First-principles data

LAK on r2SCAN geometries gives an O atom (bonded to 2 In and 2 Ga at 1.90 to 2.20 Å) in amorphous In-Ga oxide (In:Ga = 1:1) (defect-free, quenched sample 6) (remark: such values missed their lab check; a learned potential made the glass; the sign means little, as η is near 1) a ¹⁷O C_Q of 1.53 MHz.

r²SCAN predicts that Al/H co-doped Hf<sub>0.5</sub>Zr<sub>0.5</sub>O<sub>2</sub> (antipolar o-phase, Pbca, 6.25% Al on cation sites, 3.12% H on anion sites) (stress-free, one quasi-random Hf15Zr15Al2O62H2 cell) (remark: not checked against measurements) has a calculated bandgap (counting any defect levels) of 4.28 eV.

ωB97X-D3(BJ) gives gaseous YEt2(NH2)⁺ (doublet, rearranged, cation of: amidodiethylyttrium) a zero-point vibrational energy (ZPVE) of 4.052 eV.

rev-vdW-DF2 predicts that the band of the Hf-N stretch of N bonded to two C and Hf (mixed with the skeletal bend at N bonded to two C and Hf; N-C stretch of CH2 bonded to C and N; the lower in wavenumber of 2 such; 2 modes per cell) at the reacting site before the step O-H* + O-Hf(NEtMe)3* → (O)2Hf(NEtMe)2* + HNEtMe (earlier: Hf(NEtMe)4 binds at O-H and loses NEtMe as HNEtMe) on a-SiO<sub>2</sub> (4.1 OH/nm²) (1.5 nm² cell) (remark: such values missed their lab check in r2SCAN+rVV10; one small patch, and a learned potential made the glass) has an ω<sub>harm</sub> (intensity-weighted mean) of 501 cm^-1.

LAK on r2SCAN geometries gives an O atom (bonded to 3 In; 3.70 Å from the defect) at an O vacancy (charge 0; the missing O was bonded to 1 In, 2 Ga and 1 Zn; nearest metals Ga at 1.8 Å, In at 1.8 Å, Zn at 2.5 Å, Ga at 2.5 Å and Ga at 3.5 Å) in amorphous InGaZnO_x (In/Ga/Zn molar ratio 3/2/1) (remark: such values missed their lab check; a learned potential made the glass) a ¹⁷O C_Q of -4.12 MHz.

HSE06 on r2SCAN geometries predicts that an In atom (bonded to 6 O; 3.62 Å from the defect) at an O vacancy holding one H (charge -1; as H on metal; the missing O was bonded to 2 Ga and 1 Zn; nearest metals Ga at 1.6 Å, Zn at 1.7 Å, Ga at 1.9 Å, Ga at 2.9 Å and Zn at 3.4 Å) in amorphous InGaZnO_x (In/Ga/Zn molar ratio 1/3/2) (remark: such values missed their lab check, which had only other elements; a learned potential made the glass; it may ionize in a larger cell; metals trap two of the electrons, and in HSE06 such forms are almost never as stable as charge +1) has a ¹¹⁵In C_Q of 130 MHz.

rev-vdW-DF2 gives subsurface interstitial N under the Cu(110) surface (1.8 N atoms/nm², most stable site up to 2.15 Å deep) (remark: a host atom moved far off its site) a maximum displacement of the host atoms of 1.23 Å and a lattice distortion energy of the host of 0.78 eV.

r2SCAN+rVV10 predicts that initially bare amorphous Al2O3, after replacing 2.7 O per nm² by S (1.11 nm² cell) (remark: a rebuilt layer, which a real surface needn't reach; one patch of a glass that a learned potential made) has a number of back bonds broken in the simulation cell of 5.

RPBE//r2SCAN+rVV10 gives initially bare VN(100), after replacing 6.0 N per nm² by 3 Cl each (0.67 nm² cell) (remark: a rebuilt layer, which a real surface needn't reach; its electronic state is in doubt) a surface work function of 5.43 eV and a work function shift with respect to the unmodified surface of 1.93 eV.

r²SCAN gives Ta_Ti-doped TiO<sub>2</sub> anatase (I41/amd) at 1.56% Ti-site occupancy (4.6×10^20 cm^-3) (periodic array of neutral dopants, at the undoped r2SCAN lattice, no spin-orbit coupling) (remark: the same calculation in HSE06 missed its lab check) a calculated bandgap shift of the undoped host with the same number of added electrons and a uniform compensating background of 0.021 eV, a m*<sub>e</sub>,opt of the undoped host at matched carrier density with jellium compensation of 0.773 m_e and an unscreened plasma energy E<sub>p</sub> of the undoped host with an equal conduction-electron density on a uniform positive background of 0.903 eV.

r2SCAN+rVV10 on rescaled r2SCAN geometries gives Br trapped at a vacancy of C in hexagonal tungsten monocarbide (WC) (#187) (Br next to 6 W and 8 C) (remark: not checked against measurements; the small cell strains the interstitial, raising its energy) a ZPE-uncorrected E<sub>bind</sub>(Br_i–vacancy) with attraction taken as positive of 7.68 eV and an energy released when the vacancy captures an interstitial Br atom (positive if exothermic, with r²SCAN zero-point correction) of 7.68 eV.

r2SCAN+rVV10 gives HCl (one molecule) on free-standing h-BN monolayer with a mono-H-terminated 13-atom pore (the three rings about one B, 9 rim atoms) (at the transition state for passing through) a centre-of-mass distance to the sheet's mid-plane of 0.49 Å, an in-plane radial distance r of the center of mass from the defect center of 0.10 Å, an acute angle between the line from the molecule's Cl to its H and the sheet's normal of 76 degrees, a Bader charge q of the molecule of -0.01 e, a r<sub>min</sub> between molecular H and sheet H of 1.84 Å and a minimum distance between Cl of the molecule and H of the sheet of 2.92 Å.

r²SCAN gives diffusion of the pair of substitutional C and a vacancy on Si sites along the coincidence interface of C54 TiSi2(001) with Si-terminated 3C-SiC(111) (matched at 3:7 surface cells, rotated by 10.7°, SiC strained by 1.6% and 1%, with a the shortest axis and c the longest) (remark: this method missed its lab check; an idealized interface) an energy change on moving the defect from bulk TiSi<sub>2</sub> to the boundary (negative if energetically favourable) of -3.16 eV.

optB88-vdW//rev-vdW-DF2 predicts that the decomposition of chemisorbed or physisorbed SiF2I2 to surface-bound SiFI2 and F on Si/Ti-terminated Ti5Si3(0001) (remark: the same calculation in rev-vdW-DF2 missed its lab check; the program warned about an electronic state; an adsorbate has partly split; the barrier may be too low, as DFT didn't follow the whole path; it probably has a faster way to split) has an energy barrier for the surface reaction from the adsorbed initial state of 0.26 eV.

transition-state theory on PBEsol with r2SCAN+rVV10's prefactor gives a Pd adatom on Au(111) (remark: the same calculation in r2SCAN+rVV10 missed its lab check on barriers) an adatom hop rate per path along the easy diffusion direction at 25 °C of 1.1e+10 s⁻¹, an adatom hop rate per path along the easy diffusion direction at 100 °C of 3.3e+10 s⁻¹ and an adatom hop rate per path along the easy diffusion direction at 250 °C of 1.1e+11 s⁻¹.

HSE06-D3//r2SCAN+rVV10 predicts that dimethylamine adsorbed on clean NiO(100) (coverage 0.73 per nm², intact) (remark: not checked against measurements; no Hubbard U) has an adsorption energy, defined as E(adsorbate/surface) − E(surface) − E(free adsorbate) of -1.17 eV.

HSE06 predicts that oxygen interstitial near the heterointerface of an amorphous Al<sub>2</sub>O<sub>3</sub> film on amorphous In<sub>3</sub>GaZn<sub>2</sub>O<sub>8</sub> (2.7 Å into the amorphous In3GaZn2O8 from interface 1, bonded to 1 In + 1 O + 1 Zn at charge +1, bonded to 2 Ga + 1 In at charge -2) (remark: one site in one model; its depth differs with its charge) has a total spin moment in charge state +1 of 1 μB, a shortest bond length of the O atom, to O, charge state +1 of 1.298 Å, a net atomic charge on the O atom from IAO population analysis, charge state +1 of -0.32 e and a largest atomic Hirshfeld spin population, on O, charge state +1 of 0.53 μB.

HSE06 ΔSCF gives an O atom (bonded to 2 Si at 1.66 Å with an angle of 157°; 1.4 Å from the defect's centre; 0.3 Å into the Si0.75Ge0.25 from the Si0.75Ge0.25/SiO2 interface at the channel's upper face) at a Si vacancy (charge -2; 1.7 Å into the Si0.75Ge0.25 from the Si0.75Ge0.25/SiO2 interface at the channel's upper face) in a stack of HfO2/SiO2 on Si0.75Ge0.25(001) strained to Si (remark: atoms' shifts narrowly missed their lab check; one small model of the interface; the alloy is an ordered stand-in; atoms move off their sites; includes this model's interface dipole) an E<sub>B</sub>(O 1s) − mean E<sub>B</sub>(O 1s, interior of defect-free a-SiO<sub>2</sub> on the upper channel face) of -1.88 eV.

PBEsol on HSE06 geometries gives the Al–Al complex (Al<sub>Si</sub>–Al<sub>Si</sub>) in orthorhombic disilicon dinitride oxide (Si<sub>2</sub>N<sub>2</sub>O) (#36) (charge +1, spin 3/2, about C1 symmetry, nucleus: Si with 1 O at 1.61 Å and 3 N at 1.70 to 1.77 Å, 3.51 Å from the atom with the most spin) (remark: not a gapped ground state in this method; the isotropic part lacks core polarization) an A<sub>iso</sub>(²⁹Si) of 5.54 MHz and a ²⁹Si dipolar hyperfine coupling T (A∥ = a<sub>iso</sub> + 2T) of -0.10 MHz.

HSE06 on r2SCAN geometries gives 4H-SiC (P63mc) with S on 1.56% of the Si sites (7.6×10²⁰ cm⁻³) (periodic array of neutral dopants, site beside 4 C (hexagonal), at the undoped r2SCAN lattice, site symmetry m, no spin-orbit coupling) (remark: not checked against measurements; another form is close in energy, and other methods may prefer it) a VBM energy of the doped crystal relative to the pristine VBM, after alignment at the host cores of 0.034 eV, a Bloch character retained by the valence band edge of 88 %, a sulfur character of the valence band edge of 3.6 %, a host-core-aligned shift of the conduction band minimum (CBM) with doping of -0.025 eV, a Bloch character retained by the conduction band edge of 70 % and a percentage contribution of sulfur to the conduction band minimum (CBM) of 5.6 %.

r2SCAN-D4/SMD//B3LYP-D4 with no outer waters gives the aqueous-phase ligand exchange [Ce(C<sub>3</sub>H<sub>2</sub>O<sub>4</sub>)(H<sub>2</sub>O)<sub>8</sub>]⁺ + C<sub>3</sub>H<sub>2</sub>O<sub>4</sub>²⁻ → [Ce(C<sub>3</sub>H<sub>2</sub>O<sub>4</sub>)<sub>2</sub>(H<sub>2</sub>O)<sub>4</sub>]⁻ + 4 H<sub>2</sub>O (ligand, in any protonation state: malonate) (remark: the same calculation in ωB97M-V/SMD missed its lab check; the method's mean absolute error on like measurements is 10.1 log units; Ce's f orbital was held fixed, which can move it by several kJ/mol) a log stability constant (log₁₀ K) at 25 °C of 12.0.

r²SCAN gives O-site C with added H close to the a-Al<sub>2</sub>O<sub>3</sub>/a-InGaZn<sub>4</sub>O<sub>7</sub> interface (6.6 Å into the amorphous InGaZn4O7 from interface 1) (remark: one site in one model; one charge is only metastable; the glass itself may hold the carrier; the passivant doesn't stay bonded at the defect; includes a wider rearrangement of the stack; an unsure charge correction; its depth differs with its charge; the same calculation in HSE06 missed its lab check) a (+5/+3) charge transition level above the a-InGaZn<sub>4</sub>O<sub>7</sub> VBM of 1.43 eV.

ωB97X-D3(BJ) gives the reaction of InCl<sub>3</sub> with CH<sub>3</sub>SH to form In(CH<sub>3</sub>S)Cl<sub>2</sub> and HCl in the gas phase a new In–S bond length in the first product of 2.33 Å, a first-product Mayer bond order for the newly created In–S bond of 1.15, a partial atomic charge (Hirshfeld) on In in product 1 of 0.59 e, a distance between the newly bonded H and Cl atoms in the second product of 1.28 Å and a Mayer bond order between the newly bonded H and Cl atoms in the second product of 0.99.

r²SCAN gives a Ga atom (neighbours O at 1.87, 1.88 and 1.90 Å; H at 1.73 Å; nearest metal Ga at 2.91 Å; 1.66 Å from the defect) at an O vacancy holding one H (charge 0; as H on metal; the missing O was bonded to 2 Ga and 1 Zn; nearest metals Ga at 1.7 Å, Ga at 1.8 Å, Zn at 2.0 Å, Zn at 3.8 Å and In at 3.8 Å) in amorphous InGaZnO<sub>4</sub> (remark: not checked against measurements; a learned potential made the glass; it may ionize in a larger cell; this method's Ga and In couplings were 30 to 70% too small in two measured radicals; the isotropic part lacks core polarization; this form is never the stable one in HSE06) an A<sub>iso</sub>(⁶⁹Ga) of 115 MHz, a smallest-magnitude principal component of the ⁶⁹Ga HFC tensor of 91.0 MHz, a gallium-69 principal hyperfine parameter A of intermediate magnitude of 94.0 MHz and a principal ⁶⁹Ga HFCC (largest in magnitude) of 159 MHz.

PW6B95-D3(BJ)//ωB97X-D3(BJ) gives the gas-phase protolysis Sc(Me-amd)Cp2 + HCl → Sc(Me-amd)CpCl + CpH (Me-amd: N,N'-dimethylacetamidinate) (remark: the same calculation in ωB97M-V missed its lab check on transition metals' reaction enthalpies) an enthalpy of reaction at 298 K of -22.5 kJ/mol.

r2SCAN on r2SCAN+rVV10 geometries predicts that the reaction Si-O + H2 → Si-H + H-O of one molecule with one Si-O bond in a-ZrSiO<sub>4</sub> (at one 1.67 Å bond picked as typical, with the attacked Si bonded to 4 O, and the leaving O to 1 Si and 2 Zr at angles of 126° and 129° to the bond) (remark: the same calculation in r2SCAN+rVV10 missed its lab check on reaction energies; a learned potential made the glass; the search is unsure in glasses with a metal) has a ΔE<sub>r</sub> with respect to the isolated gas molecule and the empty glass host (exothermic if < 0) of 2.10 eV.

HSE06 predicts that N on O's site next to interstitial H in hexagonal La2O3 (P-3m1) (charge +1, spin 1/2, on the O site with 6 La at a mean 2.73 Å, about C1 symmetry, nucleus: N with 1 H at 1.03 Å and 6 La at 2.78 to 2.92 Å, part of the defect and with the most spin) (remark: this charge is never the stable one) has an isotropic hyperfine parameter A<sub>iso</sub> of ¹⁴N of 19.1 MHz, a nitrogen-14 anisotropic hyperfine parameter (A∥ − a)/2 of 37.8 MHz, a quadrupolar coupling constant C<sub>Q</sub> for nitrogen-14 of -5.52 MHz, a quadrupolar asymmetry parameter η<sub>Q</sub> of 0.89, a N↑ − N↓ in the atom's Voronoi cell of 0.795 electrons and a s contribution to the site's PAW-sphere spin magnetisation of 0.017 electrons.

r2SCAN+rVV10 gives the reaction Zn-O + NH3 → Zn-NH2 + H-O of one molecule with one Zn-O bond in a-Zn<sub>2</sub>SiO<sub>4</sub> (at one 1.98 Å bond picked as typical, with the attacked Zn bonded to 4 O, and the leaving O to 1 Si and 2 Zn at angles of 100° and 121° to the bond, with the molecule beside it, before it reacts) (remark: a learned potential made the glass; other bonds change too) a r(Zn_attacked–O_leaving) of 1.97 Å, a Zn(attacked)–N(molecule) distance of 3.32 Å, a distance between the attacking molecule's nitrogen and the transferring hydrogen of 1.02 Å and a distance between the leaving-group oxygen and the transferring hydrogen of 4.68 Å.

LAK on r2SCAN geometries gives an H atom (of a hydroxyl; nearest O at 0.974 and 1.99 Å; its O has In at 2.19 Å (which has 6 O), In at 2.22 Å (6 O)) at interstitial H (charge -1; as a hydroxyl; nearest metals Zn at 2.6 Å, Zn at 2.6 Å, In at 2.7 Å, In at 2.7 Å and Zn at 3.0 Å) in amorphous ternary oxide containing indium and zinc in a mole ratio of 1 to 1 (remark: such values missed their lab check, which had only other elements; a learned potential made the glass; it may ionize in a larger cell; metals trap two of the electrons, and in HSE06 such forms are almost never as stable as charge +1; includes a lasting rearrangement of the glass) an electric quadrupole coupling constant C_Q of the ²H nucleus of 0.266 MHz and a η<sub>Q</sub> of 0.10.

RPBE//rev-vdW-DF2 gives N<sub>2</sub>O(ads) → N<sub>2</sub>(ads) + O(ads) on Rh(111) with 1.3 nm⁻² of preadsorbed hexafluoroacetylacetonate (1.57 nm² cell, hfac: hexafluoroacetylacetonate) (remark: the clean surface's cell may differ in width) a transition-state destabilization relative to the clean surface, both energies referenced to the gas (positive = less stable) of 0.18 eV.

PBEsol ΔSCF on r2SCAN+rVV10 geometries predicts that a C atom (in C4H10Ga; bonded to 2 H, C and Ga; one of 2 alike) of reacted GaEt3 (split into C4H10Ga (on Al and N) and C2H5 (on Al)) on clean AlN(10-10) surface (coverage 1.08 per nm²) (remark: not checked against measurements; other products may be lower) has a ΔE<sub>B</sub>(C 1s) vs. C bonded to 2 H, C and Ga in the free GaEt3 molecule of -0.17 eV.

r²SCAN predicts that K in an interstitial position in monoclinic Al<sub>7</sub>BN<sub>8</sub> (#8) (an ordered alloy) (remark: the guest may have taken a host atom's site; may be far off, from a poor partition) has a net atomic charge of K from Bader analysis, defect charge state 0 of 0.69 e.